CoHf(BO3)2 (R-3) by r2SCAN+U → mean atomic volume 9.9 Å³ per atom